First-principles data

compound & space group & system & functional & remark & isotropic ¹⁷⁷Hf hyperfine coupling a [MHz] & axial ¹⁷⁷Hf hyperfine coupling b (A∥ = a + 2b) [MHz] \\
\hline
monoclinic HfO2 & P21/c & W on Hf's site next to interstitial H, charge +1, spin 1, about C1 symmetry, nucleus: Hf with 7 O at 2.04 to 2.25 Å, 3.36 Å from the atom with the most spin, the lower in isotropic coupling's size of 2 such & DD-PBE0 on HSE06 geometries & hardly checked against measurements for such a metal; the isotropic part lacks core polarization & 6.80 & 0.27 \\
HfZrO$_{4}$ & No. 7 & Sr-on-Hf substitution (SrHf), polar orthorhombic phase, Hf and Zr in alternate (001) planes, charge -1, spin 1/2, about C1 symmetry, nucleus: Hf with 7 O at 2.04 to 2.25 Å, 3.15 Å from the atom with the most spin & DFT-HSE06 & this charge is never the stable one; the isotropic part lacks core polarization & -6.11 & -0.26 \\